Compound, System, Theory, Remark, Result
bare TiN(100), "tetrakis(dimethylamido)hafnium adsorbed on a full inhibitor layer of aniline (bound by aniline → C6H6N* + ½ H2; 4.5 per nm²), 1.78 nm² cell, gas at 10 Pa", transition-state theory on optB88-vdW//r2SCAN+rVV10, not checked against measurements; its electronic state is in doubt; with estimated vibrations, "log10(equilibrium coverage) of the molecularly adsorbed species at 250 °C, as a fraction of sites and with reactions neglected -7.8"
amorphous InGaO_x (In/Ga = 3/1), "O atom (bonded to 4 In; 2.94 Å from the defect) at interstitial H (charge -1; as a hydroxyl; nearest metals In at 2.7 Å, In at 2.7 Å, In at 2.7 Å, In at 2.8 Å and In at 2.9 Å)", HSE06 on r2SCAN geometries, "such values missed their lab check; a learned potential made the glass; it may ionize in a larger cell; metals trap two of the electrons, and in HSE06 such forms are almost never as stable as charge +1", oxygen-17 quadrupolar coupling C_Q 3.16 MHz
borosilicate glass with four B to 15 Si (modelled as Si30B8O72), "reaction B-O + H2O → B-OH + H-O of one molecule with one B-O bond, at one 1.37 Å bond picked for a low product, with the attacked B bonded to 3 O, and the leaving O to 2 B at an angle of 130° to the bond", r2SCAN on r2SCAN+rVV10 geometries, the same calculation in r2SCAN+rVV10 missed its lab check on reaction energies; the glass is a bond-switching model, "ΔE_rxn (vs. free molecule + empty glass, negative = favourable) -0.71 eV"
polar-oriented GaN with SiO2 overlayers, Ga atom (bonded to 3 N at 1.85 to 1.87 Å; 2.3 Å from the defect's centre; 1.2 Å into the GaN from the interface at the Ga face (0001) of GaN) at a Ga dangling bond (backed by three N) with added H (charge +2; 1.1 Å into the amorphous SiO2 from the interface at the Ga face (0001) of GaN) in a stack, r2SCAN ΔSCF on HSE06 geometries, atoms' shifts narrowly missed their lab check; one small model of the interface; the passivant doesn't stay bonded at the defect; a bond of the stack has broken; the defect has rebonded away from its first site, ΔEB(Ga 2p) relative to the same atom in the defect-free system 2.13 eV